DFT results

- monoclinic hafnium dioxide in #14, C_O-S_O complex, charge +4, at a 3-fold site of O, C1 symmetry, local vibrational mode: the 3rd highest of 3: r2SCAN meta-GGA (remark: its lab check passed, but had no case like this; may lie within the host's longitudinal optical band) harmonic vibrational frequency 852 1/cm, ω_harm (¹²C → ¹³C at the defect's C) 848 1/cm